Computed values

Formula & Space group & Case & Method & Remark & Result \\
\hline
cobalt (Co) & P6$_3$/mmc & biaxial tension, ε$_{xx}$ = ε$_{yy}$, σ$_{zz}$ = 0, z ⊥ (10-10) & PBEsol & past the first instability in PBEsol & tension-positive in-plane direct stress along [-12-10] at the highest stress reached 16.9 GPa; in-plane normal stress σ ⊥ [-12-10] at σ$_{max}$ (+ for tension) 33.5 GPa; minimum Co–Co distance at maximum stress among atoms that are neighbors in the unstrained crystal 2.37 angstrom; d$_{max}$(Co–Co) at peak stress over the neighbour pairs of the undeformed lattice 2.75 angstrom \\
NbN & Fm-3m & in biaxial tension in (110), equal strains in the plane, free along its normal & r²SCAN & in r2SCAN the structure is unstable, or nearly so, even before it's strained & tension-positive in-plane direct stress along [001] at the highest stress reached 43.8 GPa; in-plane normal stress σ ⊥ [001] at σ$_{max}$ (+ for tension) 73.1 GPa; smallest niobium–nitrogen separation at maximum stress between atoms that were neighbours at zero strain 2.38 angstrom; d$_{max}$(Nb–N) at peak stress over pairs that are neighbors at zero strain 2.78 angstrom \\
germanium monotelluride (GeTe) & R3m & polar rhombohedral structure, in uniaxial strain normal to (11-20), lateral lattice held & r²SCAN & past the first instability in r2SCAN & tension-positive in-plane direct stress along [1-100] at the highest stress reached 3.20 GPa; in-plane normal stress σ ⊥ [1-100] at σ$_{max}$ (+ for tension) 0.95 GPa; smallest germanium–tellurium separation at maximum stress between atoms that were neighbours at zero strain 2.77 angstrom; d$_{max}$(Ge–Te) at peak stress over pairs that are neighbors at zero strain 3.84 angstrom \\